Computed values

With PBE, we obtain for the zirconium titanium nickel silicide Zr2TiNiSi4 (Pm) (uniaxially strained by -2% along [010]) an a of 5.222 Å, a lattice parameter b of 3.683 Å, a cell parameter along the c axis of 6.502 Å, a mass density of 5.363 g/cm3, an average nearest-neighbor distance of 2.498 Å and a minimum distance from Zr to its nearest neighbors of 2.682 Å. Calculations on Br1 Fe2 P1 (R-3m) with PBEsol (remark: doubtful) yield a mean density of states in a window of roughly ±0.2 eV centred on EF of 0.561 states/eV per atom and a spin polarization near the Fermi level of -66.57 %. With LDA, we obtain for NaO4I (I41/a) (-1.2% uniaxial strain along [110]) a calculated direct band gap of 1.768 eV. With PBEsol, we obtain for F1 Ni2 P1 (R-3m) an a of 2.823 Å, a cell parameter along the c axis of 18.70 Å, a mass density of 6.460 g/cm3 and an average nearest-neighbor distance of 2.232 Å. Calculations on the manganese telluride MnTe (P6_3/mmc) (uniaxially strained by +2% along [11-20]) with PBEsol (remark: not the ground state; doubtful) yield a magnetic moment per atom of 1.9 μ_B/atom. Calculations on the palladium manganese oxide PdMn3O7 (P2_1/m) with PBE+U yield a V/N of 11 Å^3/atom. With LDA, we obtain for NiS (Cmc21) (on the lattice of MnS) a magnetic moment per atom of 0.0 μ_B/atom. With PBEsol, we obtain for Ag2GaAlO4 (C2/m) (at 15 GPa) an electron effective mass m* of 0.28 m₀. Calculations on HT-LiCoO2 (uniaxially strained by +3% along [0001]) with GW (G0W0 from PBEsol) yield a calculated energy band gap of 1.8 eV. Calculations on rhombohedral BaTiO3 (R3m) (+4.5% biaxial strain in the (0001) plane, other dimensions held) with PET-MAD-S 1.6+D3(BJ) (machine-learned potential) yield a ΔE vs. the undeformed cell of 45.02 meV per atom and a half-trace of the in-plane stress tensor (compression negative) of 11.07 GPa. Calculations on GaAlAsSb (Pmm2) (-1% uniaxial strain along [100]) with PBE yield a first-shell Al bond distance (max.) of 2.655 Å and an average transverse strain of 0.236 %. Calculations on C1 Ge1 Si1 Sn1 (P3m1) (+2.4% equibiaxial strain in (0001)) with r2SCAN yield a calculated energy band gap of 0.0 eV. Calculations on WPb2 (P6222) (+2% biaxial strain in the (0001) plane) with PBEsol yield a V/N of 22 Å^3/atom. With PBEsol, we obtain for the yttrium hafnium titanium oxide Y2HfTiO7 (Cm) (-0.5% equibiaxial strain in (100)) a V/N of 15 Å^3/atom. Calculations on S1 Se3 W1 Zr1 (P3m1) with r²SCAN+rVV10 yield a calculated energy band gap of 0.0 eV. With PBEsol, we obtain for the tin silicide SnSi5 (Imm2) (-2% equibiaxial strain in (001)) (remark: doubtful: the gap is so narrow that the bands may be crossed or inverted) a calculated energy band gap of 0.0 eV.